Calculated properties

Within GGA-PBE, MnFe2CoPd2 [P2/m] is found to have a net spin moment of 1.98 Bohr magnetons per atom.
CSi7 [C2/m] (under biaxial strain of +1.5% in the (001) plane) was studied in MACE-MPA-0 (machine-learned potential), where its volume per atom equals 18.0 A^3/atom.
Within GGA-PBE, a two-dimensional (2D) nanosheet of CdSe2Sn (uniaxial strain of +3% parallel to the shortest primitive vector) (remark: doubtful) is found to have an electron affinity of 4.35 eV.
delta-TiH2 [Fm-3m] was studied in r2SCAN meta-GGA, where its average electron speed at the Fermi level equals 1.972 10⁵ m/s.